rev-vdW-DF2 run on SiH3N(CH3)2 adsorbed on Si-terminated MnP-type RhSi(011) (axes b < a < c) precovered with 3.8 CH2CHCH2 per nm², A = 1.58 nm² (remark: the layer rearranges into a higher form than its reference, and a lower one may exist; an adsorbed state may be short-lived; it may split as it lands; the layer has a lower arrangement that the search missed) finished: longest Si-H bond length within the adsorbate = 1.81 Å
HSE06 at r²SCAN's lattice run on c-Si, (S_Si–Cᵢ) defect complex, charge state +1, Cs symmetry finished: bond length C-S (at the defect, 64-site cell, one k-point) = 1.733 Å
r²SCAN+rVV10 run on a free-standing (100) film of 6 cation layers cut from antipolar orthorhombic (Pbca) HfO2, indexed on a 10.0 × 5.2 × 5.0 Å cell, with 1 HF taken up on each face per 26 Å² cell (remark: not checked against measurements; the bare film is only metastable; sensitive to the arrangement of H) finished: change in ionisation energy from the bare film (from the bulk band edge, mean of both faces) = 0.43 eV
DD-r²SCAN run on zinc-blende GaAs (space group F-43m, cubic), point defect Ag_Ga, most stable geometry for each charge state finished: lowest principal value of the elastic dipole (positive if it expands the crystal) (charge 0) = -0.2 eV, middle principal value of the elastic dipole (positive if it expands the crystal) (charge 0) = 0.8 eV, highest principal value of the elastic dipole (positive if it expands the crystal) (charge 0) = 7.0 eV
rev-vdW-DF2 run on Ru(CH3)Cp(CO)2 adsorbed on Ru(0001) precovered with 1.9 (Cp) per nm², A = 1.59 nm² finished: shortest bond from adsorbate Ru to surface Ru = 2.82 Å, shortest bond from adsorbate C to surface Ru = 2.09 Å, shortest bond from adsorbate O to surface Ru = 2.14 Å, longest Ru-C bond length within the adsorbate = 2.36 Å, longest C-C bond length within the adsorbate = 1.45 Å, longest C-O bond length within the adsorbate = 1.27 Å
r²SCAN+rVV10 run on glassy HfAl₂O₅, one Kr atom, at one cell's bottleneck, in a ring of 4 Al, 2 Hf and 6 O atoms, centred 1.14 Å from the nearest atom of the undisturbed glass, closest contact Kr to O 2.47 Å, at the transition state (remark: a learned potential made the glass; bonds of the glass change; one of the path's saddles is unconfirmed, so the barrier may be too low; a lower path may be missing) finished: harmonic wavenumber of the guest with the glass held still (highest mode) = 250 cm-1, harmonic wavenumber of the guest with the glass held still (2nd highest mode) = 170 cm-1
transition-state theory with Eckart tunneling on PBE0-D3(BJ)//ωB97X-D3(BJ) run on gas-phase reaction between IrCl(CO)₃ and SiH₃ yielding Ir(CO)₃ and SiH₃Cl by abstraction (remark: not checked against measurements; in ωB97M-V at 300 °C it's limited by collisions, so only an upper bound; overstated, as the saddle lies below the reactants; strong spin-orbit coupling is left out) finished: log10 of the rate constant in cm³ molecule⁻¹ s⁻¹ (100 °C, high-pressure limit) = -9.4, log10 of the rate constant in cm³ molecule⁻¹ s⁻¹ (200 °C, high-pressure limit) = -9.3, log10 of the rate constant in cm³ molecule⁻¹ s⁻¹ (300 °C, high-pressure limit) = -9.3, log10 of the rate constant in cm³ molecule⁻¹ s⁻¹ (400 °C, high-pressure limit) = -9.5
r²SCAN+rVV10//rev-vdW-DF2 run on dissociation of adsorbed CH₃CH(CH₃)CH₃ into CH₃C(CH₃)CH₃* and H* on Al-terminated NiAl(100) (remark: the same calculation in rev-vdW-DF2 missed its lab check) finished: activation barrier from the adsorbed reactant = 1.28 eV, energy of the transition state relative to the gas-phase reactant = 0.90 eV